Calculated properties

Crystal  Functional  Remark  Result
AlInP2 (112) [zincblende (110)]/Ga2AsP (100) [zincblende (110)] interface, lattice match 3  r2SCAN+rVV10 with HSE06 band edges  not checked against measurements  VBO (film − the substrate) -0.47 eV; CBO (film − the substrate) -0.04 eV
molybdite-type MoO3 (100)–Sn (100) interface  r2SCAN+rVV10 with HSE06 band edges  -  Schottky barrier to the conduction band 0.40 eV
CoAl2O4 (110) covered by Co2FeSi (110)  r2SCAN+rVV10  -  shortest distance across the interface 1.86 Å; interfacial dipole energy -0.09 eV
Y3Si5/InP (001)  r2SCAN with HSE06 band edges  this method failed a lab check: a barrier's change between two contacts on one III–V crystal; this method failed a lab check: a barrier's change between two nitrides or other such compounds on Si or Ge  Schottky barrier to the conduction band 0.19 eV; Schottky barrier to the valence band 1.15 eV
rock salt-type MgO (001)–Pt3Sn (111) interface  r2SCAN+rVV10  -  equilibrium interface separation deq 2.58 Å
Mo3Si/Si (001), with interfacial N  r2SCAN with HSE06 band edges  this method failed its lab check  Schottky barrier to the conduction band 0.55 eV; Schottky barrier to the valence band 0.57 eV
SrTiO3 (110) covered by CdZnTe2 (100) [zincblende (110)]  r2SCAN+rVV10  -  work of separation per unit area 0.42 J/m2; shortest distance across the interface 1.92 Å; interfacial dipole energy 0.63 eV
Bi2Ti4O11 (100) with an Ag3Sn (001) overlayer  r2SCAN+rVV10 with HSE06 band edges  this method failed a lab check: a barrier's change between two metals on one substrate  Schottky barrier to the conduction band 0.49 eV; Schottky barrier to the valence band 3.06 eV